First-principles data

Within DFT-r2SCAN, hexagonal LiNi3 (P6_3/mmc) is found to have a density of 7.19 g/cm³, a cohesive energy of 3.80 eV/atom and a states at Fermi level of 0.616 per eV per atom. cubic LiNbIrSn (F-43m) was studied in DFT-r2SCAN, where its shear modulus equals 52 GPa and its Young's modulus equals 140 GPa. triclinic K2CuAuCl6 (P-1) was studied in DFT-HSE06, where its calculated least direct gap equals 0.68 eV. TlBi2O4Br (P4/nmm) was studied in r²SCAN+rVV10 (remark: the magnetic order is undecided), where its net magnetic moment equals 0.01 μB per atom. Within DFT-HSE06, spinel Lu2MgSe4 is found to have a calculated band gap of 2.26 eV. Within DFT-HSE06, KRaSeF (P4/nmm) is found to have a volume of 29.2 Å³ per atom. Within DFT (LDA), Lu4MnNi3Si4 (P21/m) is found to have a net magnetic moment of 0.00 μB per atom. monoclinic Cu4Mn7O16 (P2/m) was studied in DFT-r2SCAN, where its density equals 5.40 g/cm³ and its cohesive energy equals 4.77 eV/atom.